Simulation summary

Cu5HfSc4 (P4/mmm, no. 123) was studied in DFT (r2SCAN), where its elastic constant (C11) equals 147 GPa, its elastic constant (C12) equals 77.7 GPa, its elastic constant (C13) equals 78.9 GPa, its elastic constant (C33) equals 150 GPa, its elastic constant (C44) equals 51.6 GPa and its elastic constant (C66) equals 55.3 GPa. Within DFT (r2SCAN), Y2O2(SO4) (C2/c) is found to have an elastic constant (C11) of 180 GPa, an elastic constant (C12) of 110 GPa, an elastic constant (C13) of 95.0 GPa, an elastic constant (C22) of 222 GPa, an elastic constant (C23) of 84.0 GPa and an elastic constant (C33) of 207 GPa. Within r2SCAN+rVV10, C22H24CoN4O8 (P-1, no. 2) is found to have an elastic constant (C11) of 24.8 GPa, an elastic constant (C12) of 15.7 GPa, an elastic constant (C13) of 12.1 GPa, an elastic constant (C22) of 65.3 GPa, an elastic constant (C23) of 18.8 GPa and an elastic constant (C33) of 43.3 GPa. Within DFT (r2SCAN), Co5Y2B4 (Fmmm, no. 69) is found to have an elastic constant (C44) of 118 GPa, an elastic constant (C55) of 137 GPa and an elastic constant (C66) of 85.3 GPa. Within DFT (r2SCAN), PtCoMnV (Pmmm, no. 47) is found to have an elastic constant (C44) of 142 GPa, an elastic constant (C55) of 134 GPa and an elastic constant (C66) of 120 GPa. Within r2SCAN+rVV10, C12H8CdN4O2 (P21/c) is found to have an elastic constant (C44) of 24.0 GPa, an elastic constant (C55) of 18.3 GPa, an elastic constant (C66) of 14.9 GPa, an elastic constant (C15) of 22.6 GPa, an elastic constant (C25) of 13.7 GPa and an elastic constant (C35) of 17.5 GPa. BaAgS2O8 (C2/m, no. 12) was studied in DFT (r2SCAN), where its elastic constant (C11) equals 44.4 GPa, its elastic constant (C12) equals 21.5 GPa, its elastic constant (C13) equals 21.3 GPa, its elastic constant (C22) equals 126 GPa, its elastic constant (C23) equals 63.3 GPa and its elastic constant (C33) equals 100 GPa. Within DFT (r2SCAN), ordered Hf0.5Zr0.5O2 (I41/a, no. 88) is found to have an elastic constant (C11) of 488 GPa, an elastic constant (C12) of 135 GPa, an elastic constant (C13) of 65.9 GPa, an elastic constant (C33) of 304 GPa, an elastic constant (C44) of 22.4 GPa and an elastic constant (C66) of 68.0 GPa. Nb6RhPd (Pm-3) was studied in DFT (r2SCAN), where its elastic constant (C11) equals 373 GPa, its elastic constant (C12) equals 120 GPa and its elastic constant (C44) equals 63.8 GPa. Within r2SCAN+U, V3InO8 (P1, no. 1) is found to have an elastic constant (C24) of -2.2 GPa, an elastic constant (C25) of -0.7 GPa, an elastic constant (C26) of -6.5 GPa, an elastic constant (C34) of -6.8 GPa, an elastic constant (C35) of -0.8 GPa and an elastic constant (C36) of -3.5 GPa. Within DFT (r2SCAN), ordered Mg0.5Zn0.5S (R3m, no. 160) is found to have an elastic constant (C11) of 111 GPa, an elastic constant (C12) of 48.9 GPa, an elastic constant (C13) of 41.9 GPa, an elastic constant (C33) of 122 GPa, an elastic constant (C44) of 21.6 GPa and an elastic constant (C14) of -10.2 GPa. YMnAl (Imma) was studied in DFT (r2SCAN), where its elastic constant (C44) equals 56.1 GPa, its elastic constant (C55) equals 50.1 GPa and its elastic constant (C66) equals 48.5 GPa.